DFT results

* CoSCl (space group Pmmn): r2SCAN+rVV10 CBM effective mass 0.55 m_0
* Pt₈Rh₂Fe (space group C2/m): r2SCAN meta-GGA DOS at E_F 1.02 per eV per atom
* Sr3Al3Ge2 (space group Cmcm): r2SCAN meta-GGA absorptive part ε_2 of the interband dielectric function averaged from 800 to 2500 nm 17
* ZrFeAl (space group Imma): r2SCAN meta-GGA reflectance at 450 nm 50 %, reflectance at 550 nm 54 %, reflectance at 633 nm 56 %, reflectance at 650 nm 56 %
* Ag₆Sr₃Sb₅ (space group Pmmn), 121Sb Mössbauer spectrum: r2SCAN+rVV10 mean isomer shift δ with respect to InSb 0.32 mm/s
* Li3Sb (space group Fm-3m): r2SCAN meta-GGA distance to the convex hull 10 meV atom⁻¹, E_coh 2.55 eV atom⁻¹, crystal density 3.38 g cm⁻³, formation energy per atom including spin-orbit coupling -0.731 eV atom⁻¹ [observed: density 3.29 g/cm³ (β)]
* Mn2PtN (space group Pmmn): r2SCAN meta-GGA orbital-resolved DOS at E_F for Mn 3d (eV⁻¹ per Mn atom) 0.28, orbital-resolved DOS at E_F for Pt 5d (eV⁻¹ per Pt atom) 0.24, orbital-resolved DOS at E_F for N 2p (eV⁻¹ per N atom) 0.20
* Pt₉Mn₂Cr (space group P4/mmm): r2SCAN meta-GGA orbital-resolved DOS at E_F for Cr 3d (eV⁻¹ per Cr atom) 1.78, orbital-resolved DOS at E_F for Mn 3d (eV⁻¹ per Mn atom) 0.20, orbital-resolved DOS at E_F for Pt 5d (eV⁻¹ per Pt atom) 0.91